Simulation summary

At the HSE06 on r2SCAN+rVV10 geometries level, Sn-doped m-ZrO2 (P21/c), 6.25 cat% Sn (coherent with the (111) plane of the polar phase at 0% biaxial strain, in its own most stable orientation, one SQS supercell (Zr30Sn2O64)) (remark: not checked against measurements; the monoclinic phase is strongly distorted) shows a theoretical band gap (counting any defect levels) of 5.6 eV.
According to HSE06 on r2SCAN+rVV10 geometries, Pca2₁ ZrO2 with Al on 6.25% and Ta on 6.25% of the cation sites (film orientation (001), biaxial strain -2%, one Zr28Al2Ta2O64 SQS, switching path: uniform, via Pbcm, oxygen through the cation planes) has a theoretical band gap (at the transition state) of 5.0 eV.
According to HSE06 on r2SCAN+rVV10 geometries, polar orthorhombic (Pca21) ZrO2 with Mg on 3.12% of the cation sites, compensating vacancies on 1.56% of the O sites and uncompensated vacancies on 3.12% of the O sites (stress-free, one quasi-random Zr31MgO61 cell, uniform polarization reversal with the polar and spacer layers swapping roles) has a theoretical band gap (at the transition state) of 2.1 eV.
According to HSE06 on r2SCAN+rVV10 geometries, wurtzite AlN with Y on 33.3% of the cation sites ((0001) film at 0% biaxial strain, one quasi-random Al32Y16N48 cell, uniform polarization reversal through the layered hexagonal structure) has a theoretical band gap (at the transition state) of 2.8 eV.